First-principles data

Cd substituting for Al (7-fold site) in SrY2Ag2Al7 (R-3m) (1 in 28) was studied in DFT-PBEsol, where its electronic DOS in a window of about ±0.4 eV centered on the Fermi energy equals 0.421 states/eV per atom.
Within DFT-HSE06, Cd substituting for Al in Nb5Al (C2/m) (1 in 4) is found to have an electronic DOS in a window of about ±0.4 eV centered on the Fermi energy of 0.731 states/eV per atom.